- amorphous phase of In-Ga-Zn-O with 3:2:1 cation stoichiometry, Ga atom (bonded to 4 O; 3.06 Å from the defect) at interstitial H (charge -1; as H on metal; nearest metals Zn at 1.6 Å, In at 1.9 Å, In at 2.8 Å, Ga at 3.1 Å and In at 3.4 Å): DFT (r2SCAN) (remark: such values missed their lab check; a learned potential made the glass; usually not the lowest form at this charge; includes a lasting rearrangement of the glass) ⁷¹Ga NMR quadrupolar coupling parameter C_Q -13.0 MHz, asymmetry parameter of the nuclear quadrupole interaction 0.34
- amorphous oxide of In and Ga in the atomic ratio 1:5, Ga atom (bonded to 4 O at 1.85 to 1.89 Å), no defects, quench #4: DFT (r2SCAN) (remark: such values missed their lab check; a learned potential made the glass; the sign means little, as η is near 1) ⁷¹Ga NMR quadrupolar coupling parameter C_Q -12.2 MHz, asymmetry parameter of the nuclear quadrupole interaction 0.97
- amorphous Ga-Zn oxide (Ga:Zn = 1:1), Ga atom (bonded to 4 O at 1.86 to 1.92 Å), defect-free, quenched sample 6: DFT (r2SCAN) (remark: such values missed their lab check; a learned potential made the glass) ⁷¹Ga NMR quadrupolar coupling parameter C_Q -15.7 MHz, asymmetry parameter of the nuclear quadrupole interaction 0.83
- amorphous oxide of In and Ga in the atomic ratio 1:2, Ga atom (bonded to 4 O; to 5 O without the defect; 2.27 Å from the defect) at an O vacancy (charge +2; the missing O was bonded to 1 In and 3 Ga; nearest metals Ga at 1.8 Å, Ga at 2.3 Å, In at 2.8 Å, Ga at 3.2 Å and Ga at 3.5 Å): DFT (r2SCAN) (remark: such values missed their lab check; a learned potential made the glass; the sign means little, as η is near 1) ⁷¹Ga NMR quadrupolar coupling parameter C_Q 23.9 MHz, asymmetry parameter of the nuclear quadrupole interaction 0.97
- amorphous oxide of Ga and Zn in the atomic ratio 5:1, Ga atom (with a share of the trapped electrons; neighbours O at 1.85, 1.87 and 1.89 Å; nearest metal Ga at 2.39 Å; 3.36 Å from the defect) at interstitial H (charge -1; as a hydroxyl; nearest metals Ga at 2.3 Å, Ga at 2.5 Å, Ga at 2.6 Å, Zn at 2.7 Å and Ga at 2.9 Å): DFT (r2SCAN) (remark: such values missed their lab check; a learned potential made the glass; metals trap two of the electrons) ⁷¹Ga NMR quadrupolar coupling parameter C_Q -18.5 MHz, asymmetry parameter of the nuclear quadrupole interaction 0.09
- amorphous Ga2O3, Ga atom (bonded to 4 O at 1.80 to 1.91 Å), defect-free, quenched sample 6: DFT (r2SCAN) (remark: such values missed their lab check; a learned potential made the glass) ⁷¹Ga NMR quadrupolar coupling parameter C_Q -17.9 MHz, asymmetry parameter of the nuclear quadrupole interaction 0.39
- amorphous In-Ga-Zn oxide (In:Ga:Zn = 1:2:1), Ga atom (bonded to 4 O at 1.82 to 1.88 Å), defect-free, quenched sample 5: DFT (r2SCAN) (remark: such values missed their lab check; a learned potential made the glass) ⁷¹Ga NMR quadrupolar coupling parameter C_Q 16.4 MHz, asymmetry parameter of the nuclear quadrupole interaction 0.49
- amorphous oxide of Ga and Zn in the atomic ratio 2:1, Ga atom (bonded to 4 O at 1.82 to 1.90 Å) (the 3rd highest in coupling of 4 such), no defects, quench #7: HSE06 on r2SCAN geometries (remark: such values missed their lab check; a learned potential made the glass) ⁷¹Ga NMR quadrupolar coupling parameter C_Q 13.4 MHz